First-principles data

With ωB97M-V/SMD//B3LYP-D4 with no outer waters, we obtain for the aqueous conversion of [Co(C4H5NO4)(H2O)3] (octahedral, quartet, ligand bound by 1 amine N and 2 carboxyl O) to [Co(C4H5NO4)(H2O)2] (square pyramidal, quartet, ligand bound by 1 amine N and 2 carboxyl O) (balanced by liquid water; ligand, in any protonation state: L-aspartate) (remark: not checked against measurements) a standard-state Gibbs free energy change (25 °C) of 19.4 kJ mol⁻¹.
With r2SCAN on HSE06 geometries, we obtain for a Ta dopant on a Si site in zinc-blende SiGe (an ordered alloy, charge 0, spin 1/2, about D2d symmetry, nucleus: Ge with 3 Si at 2.39 to 2.40 Å and 1 Ta at 2.53 Å, 2.53 Å from the atom with the most spin, mean of 4 alike) an atomic spin population (Voronoi partitioning) of 0.015 electrons.
With HISS, we obtain for W on Hf's site next to interstitial H in HfZrO4 (space group Pc) (net spin 1 μB at charge +2 and 2 μB at charge +1, in a metastable form at charge +2) (remark: the pair isn't bound at some charges; this method missed its lab check) a (+2/+1) level relative to the valence band maximum of 3.47 eV and a (+2/+1) level's depth below the conduction band minimum of 3.03 eV.
Calculations on Lu-doped InGaZnO4 (R3m, 6.25% of Ga sites, 7.7×10²⁰ cm⁻³) (crystal with layered Ga/Zn ordering, ordered array of neutral dopants, undoped r2SCAN cell) with DFT-r2SCAN (remark: not checked against measurements) yield a mean linear strain ε_lin if the fixed-cell constraint were released of 0.257 %, a c-axis lattice strain upon cell relaxation of 0.293 %, a lattice strain perpendicular to the c axis upon cell relaxation of 0.239 %, a Δa/a per unit doping concentration of 3.35 Å3 and a calculated bandgap shift caused solely by the dopants' lattice strain of -0.031 eV.
Calculations on an In atom (bonded to 5 O at 2.05 to 2.17 Å) in amorphous form of In2O3 (pristine structure from quench run 6) with LAK on r2SCAN geometries (remark: such values missed their lab check, which had only other elements; a learned potential made the glass) yield a C_Q(¹¹⁵In) of -215 MHz.
Calculations on a Nb dopant on a Ga site in alpha-GaN (charge 0, spin 1, about C3v symmetry, nucleus: Nb with 4 N at 2.06 to 2.16 Å, part of the defect and with the most spin) with DFT-HSE06 yield an atomic spin population (Voronoi partitioning) of 1.508 electrons, a local s-channel spin population (PAW-sphere projection) of 0.012 electrons, a p-orbital spin population in the atom's PAW sphere of 0.008 electrons and a d-orbital spin population in the atom's PAW sphere of 1.411 electrons.
Calculations on gaseous BH2I (name: iodoborane) with binary-encounter-Bethe (BEB) theory on G0W0 levels//ωB97X-D3(BJ) (remark: not checked against measurements) yield a total electron-impact ionization cross section at 70 eV of 8.12 Å², a total electron-impact ionization cross section at 100 eV of 7.46 Å², a total electron-impact ionization cross section at 200 eV of 5.45 Å², a total electron-impact ionization cross section at 500 eV of 3.01 Å² and a total electron-impact ionization cross section at 1000 eV of 1.78 Å².
Calculations on the reaction Rh(acac)(cod)* + O* → Rh(cyclo[CH2CH2CHCHCH2CHCHCH])(acac)* + OH* on Rh(211) (acac: acetylacetonate, cod: 1,5-cyclooctadiene) with RPBE//rev-vdW-DF2 (remark: the barrier may be far too high, as the path may not begin at the reactant's lowest pose) yield a barrier height from the separately adsorbed reactants of 1.79 eV.